First-principles data

1. BiPbSbO6 (space group P-31c, no. 163): r2SCAN + SOC valence spin splitting 0.00 meV, valence spin splitting coefficient α 0.00 eV Å, conduction spin splitting 0.00 meV, conduction spin splitting coefficient α 0.00 eV Å
2. copper(II) triflate (space group P-1, no. 2): r2SCAN+rVV10 elastic constant (C11) 61.3 GPa, elastic constant (C12) 5.4 GPa, elastic constant (C13) 8.9 GPa, elastic constant (C22) 35.1 GPa, elastic constant (C23) 10.9 GPa, elastic constant (C33) 44.6 GPa
3. magnesium palladium arsenide MgPd6As2 (space group C2/m, no. 12): r²SCAN colour CIELAB (L*) 76, colour CIELAB (a*) 4, colour CIELAB (b*) 4, colour CIELAB (C*) 5
4. hafnium tantalum carbide Hf2TaC2 (space group C2/c, no. 15): r²SCAN resistivity times mean free path along worst axis 23.8 ×10⁻¹⁶ Ω m²